Simulation summary

formula & symmetry & method & colour parameter L* & CIE 1976 a* coordinate & yellowness (b*) & chroma (C*_ab) \\
\hline
PtInBi & #216 & r2SCAN meta-GGA & 82 & -4 & 3 & 5 \\
AcMgZn2In & #119 & r2SCAN meta-GGA & 79 & 0.00 & -1 & 1 \\
Zr8C4ON3 & R-3m & r2SCAN meta-GGA & 69 & 21 & 31 & 38 \\
Ba2GaBi4 & #139 & r²SCAN+rVV10 & 84 & 1 & 2 & 2 \\
Ba2Ga2As2P & #12 & r²SCAN+rVV10 & 67 & 5 & -2 & 5 \\
PdSn4 & #68 & r2SCAN meta-GGA & 88 & 0.00 & 0.00 & 0.00 \\
Heusler Pd2TiSn & Fm-3m & r2SCAN meta-GGA & 75 & -5 & 5 & 7 \\
LaIr2Al3 & #63 & r2SCAN meta-GGA & 76 & 2 & 9 & 9 \\
Y4AuTeS2 & #10 & r2SCAN meta-GGA & 70 & 4 & 14 & 14 \\
YSc2Te4 & #12 & r²SCAN+rVV10 & 63 & -5 & 0.00 & 5 \\
GdRh3Si2 & #191 & r2SCAN meta-GGA & 83 & -5 & 16 & 17 \\
LiBaAgAs2 & #119 & r2SCAN meta-GGA & 70 & -3 & 6 & 7 \\
BaRu2Si2 & #70 & r2SCAN meta-GGA & 74 & -6 & -1 & 6 \\
NbPdAu2 & #123 & r2SCAN meta-GGA & 81 & 6 & 1 & 6 \\
Ba2SrCaPt & P4/mmm & r2SCAN meta-GGA & 79 & -5 & 30 & 30 \\
BaCuGe & #187 & r2SCAN meta-GGA & 83 & -10 & 33 & 35 \\